Crystal & Case & Method & Remark & Result \\
\hline
α-cristobalite SiO2(101) with 4.9 single silanols per nm² & reaction O-Cr(acac)2* + H2O → O-Cr(OH)(acac)* + Hacac (co-reactant's ligand exchange; following O-H* + Cr(acac)3 → O-Cr(acac)2* + Hacac; the grafted Cr is bonded to one O and one OH of the surface), 1.63 nm² cell & transition-state theory on RPBE//r²SCAN+rVV10 & r2SCAN+rVV10 missed its lab check on barriers; a lower path may exist; the products lie above the transition state; the saddle may be that of another motion & log10 of the rate in s⁻¹ per unoccupied site for gas-phase reactant at 1 Torr crossing the barrier at 100 °C -9.0; log10 of the rate in s⁻¹ per unoccupied site for gas-phase reactant at 1 Torr crossing the barrier at 200 °C -6.8; log10 of the rate in s⁻¹ per unoccupied site for gas-phase reactant at 1 Torr crossing the barrier at 300 °C -5.3; log10 of the rate in s⁻¹ per unoccupied site for gas-phase reactant at 1 Torr crossing the barrier at 400 °C -4.3; log10(k/s⁻¹) from the adsorbed state at 100 °C -1.9; log10(k/s⁻¹) from the adsorbed state at 200 °C 1.2 \\
Ge(100)-(2×1), with one F on each dimer atom & etch step (*Ge)2GeF2 + H2O(g) → (*Ge)GeF2(OH) + *GeH (H2O breaking the Ge-Ge back bond; once the site has reacted with 1 F2), 1.28 nm² cell & transition-state theory on HSE06-D3(BJ)//r²SCAN+rVV10 & r2SCAN+rVV10 missed its lab check on barriers & log10 of the forward rate per vacant site (s⁻¹) from the gas at a reactant partial pressure of 1 Torr and 25 °C -12.3; log10 of the forward rate per vacant site (s⁻¹) from the gas at a reactant partial pressure of 1 Torr and 250 °C -6.2; log10 of the forward rate per vacant site (s⁻¹) from the gas at a reactant partial pressure of 1 Torr and 600 °C -2.8; log10(k/s⁻¹) for barrier crossing from the adsorbed state at 25 °C -11.8; log10(k/s⁻¹) for barrier crossing from the adsorbed state at 250 °C -1.4; log10(k/s⁻¹) for barrier crossing from the adsorbed state at 600 °C 4.1 \\